Simulation summary

Within mBEEF, the (0001) surface of Ca2Pd6Si [R-3m] (20.2 Å film) is found to have an electronic density of states near the Fermi level (within about 0.2 eV) of 0.302 states/eV per atom.
the (101) U2N2Te surface [I4/mmm] (3.7 Å thick film) was studied in r2SCAN, where its surface energy γ equals 0.98 J/m^2.
Within HISS+SOC, the (110) PdAu2Sn2Sb2 surface [C2/m] (11.9 Å thick film) is found to have a workfunction of 4.61 eV.
Within r2SCAN, a Si-on-P substitution (Si_{P}) in CsPO2H2 [Pnma] (1/8 substitution) is found to have a substitution energy E_sub of 2.26 eV.